Q: What does optB88-vdW//r2SCAN+rVV10 give for the reaction N-H* + HfCpCl3 → N-Hf(C5H5)Cl2* + HCl (HfCpCl3 = trichloro(cyclopentadienyl)hafnium) on AlN(0001) fully covered by NH₂ and NH₃ in a 3:1 ratio, one per top Al site (1.00 nm² periodic slab model) (remark: not checked against measurements; the polar slab has an unscreened field)?
A: The E(separated products) − E(separated reactants) is 0.11 eV.

Q: What does optB88-vdW//rev-vdW-DF2 give for the reaction CH4* → CH3* + H* on Rh(111) precovered with 4.0 CHC per nm² (1.01 nm² cell) (remark: not checked against measurements; the surface itself rearranges; the layer rearranges into a lower form than its reference)?
A: The reaction energy with each species adsorbed separately is 0.24 eV.

Q: What does rev-vdW-DF2 give for the reaction CH3O* → CH3* + O* on Ir(211) (remark: not checked against measurements)?
A: The reaction energy with each species adsorbed separately is -0.71 eV.

Task: estimate the r2SCAN+rVV10//rev-vdW-DF2 result for CH₂OH(a) → CHOH(a) + H(a) on IrAl(110)-Al/Ir (remark: not checked against measurements).
Answer: reaction energy with each species adsorbed separately -0.35 eV